Computed values

When iridium at the zirconium position (IrZr) in monoclinic ZrO2 (total magnetic moment 0 μB for q = -1 and 1 μB for q = -2) is calculated with DFT (r2SCAN) (remark: a lower electronic state was found; one charge is never the lowest (negative U); such energies were too low in their lab check), the E_abs for electron photoemission to the conduction band from q = -2 (vertical) is 3.44 eV.